At the ωB97M-V/SMD//B3LYP-D4 level, the second transition state in the aqueous cleavage of the Mo-O bond of MoO2(OH)-OMoO2OH (a cluster model of MoO3) by HF (3 further explicit waters, etchant at 1 mol/L, a path on which the metal first binds the new group; at this point: Mo-O breaks and H transfer) shows a Mo-O Wiberg bond order (bond to the leaving group) of 0.11, an intrinsic atomic orbital charge on the central Mo of 1.95 e and an intrinsic atomic orbital charge on the leaving O of -0.63 e. According to ωB97M-V/SMD//B3LYP-D4, the TS1 structure for attack of NH3 on MoO2(OH)-OMoO2OH (a molecular model of MoO3) leading to Mo–O cleavage in water (3 further explicit waters, etchant at 1 mol/L, a path on which the metal first binds the new group; at this point: Mo-N forms and H transfer) has a Mo-O Wiberg bond order (bond to the leaving group) of 0.95.